{"formula": "Pd3YAs2", "sg": "P-3m1", "xc": "DFT-r2SCAN", "Pd–As nearest-neighbor distance [Å]": 2.50, "shortest Pd–Pd bond length [Å]": 2.76, "Y–As nearest-neighbor distance [Å]": 3.01}
{"formula": "Pd6PtBi", "sg": "P4/mmm", "xc": "DFT-r2SCAN", "shortest Pd–Pd bond length [Å]": 2.75, "Pd–Bi nearest-neighbor distance [Å]": 2.81, "Pd–Pt nearest-neighbor distance [Å]": 2.81}
{"formula": "C16H14ClNO4", "sg": "P-1", "xc": "r2SCAN+rVV10", "C–H nearest-neighbor distance [Å]": 1.08, "C–O nearest-neighbor distance [Å]": 1.21, "shortest C–C bond length [Å]": 1.35, "C–N nearest-neighbor distance [Å]": 1.42, "C–Cl nearest-neighbor distance [Å]": 1.71}
{"formula": "PuRhAcO6", "sg": "P312", "xc": "DFT-r2SCAN", "Rh–O nearest-neighbor distance [Å]": 2.03, "Pu–O nearest-neighbor distance [Å]": 2.09, "Ac–O nearest-neighbor distance [Å]": 2.51}
{"formula": "Ru2Ni7La3", "sg": "R-3m", "xc": "DFT-r2SCAN", "shortest Ni–Ni bond length [Å]": 2.51, "Ni–Ru nearest-neighbor distance [Å]": 2.52, "La–Ni nearest-neighbor distance [Å]": 2.89, "La–Ru nearest-neighbor distance [Å]": 2.91}
{"formula": "PdTi3C", "sg": "C2/m", "xc": "DFT-r2SCAN", "Ti–C nearest-neighbor distance [Å]": 2.06, "Ti–Pd nearest-neighbor distance [Å]": 2.62}
{"formula": "KLiAg2I4", "sg": "I222", "xc": "r2SCAN+rVV10", "Ag–I nearest-neighbor distance [Å]": 2.72, "Li–I nearest-neighbor distance [Å]": 2.74, "K–I nearest-neighbor distance [Å]": 3.56}
{"formula": "Rh2BaAsP", "sg": "Cmcm", "xc": "DFT-r2SCAN", "Rh–P nearest-neighbor distance [Å]": 2.31, "Rh–As nearest-neighbor distance [Å]": 2.48, "Ba–As nearest-neighbor distance [Å]": 3.31}